We ran PET-OMat-S (machine-learned potential) on rhombohedral TaNbCo₃Cu (space group R3m) (+3% (0001) biaxial strain) and found that its E_strained − E_unstrained is 24.58 meV atom⁻¹ and its mean in-plane stress (negative in compression) is 9.639 GPa.